First-principles data

1. bare W(110) surface, bis(ethylbenzene)molybdenum adsorbed on a full inhibitor layer of aniline (bound by aniline → C6H6N* + ½ H2; 2.7 per nm²), simulation cell cross-section 1.48 nm²: r2SCAN+rVV10 shortest distance from the molecule's H to an inhibitor's H 2.03 Å, height of the precursor's Mo above the undisturbed layer's top heavy atom 1.5 Å, net Bader charge of the adsorbed molecule 0.06 e
2. bare Cu(111) surface, (benzene)(1,3-cyclohexadiene)ruthenium adsorbed on a full inhibitor layer of aniline (bound by aniline → C6H6N* + ½ H2; 5.4 per nm²), simulation cell cross-section 1.48 nm²: r2SCAN+rVV10 shortest distance from the molecule's H to an inhibitor's H 2.24 Å, height of the precursor's Ru above the undisturbed layer's top heavy atom 3.9 Å, net Bader charge of the adsorbed molecule 0.00 e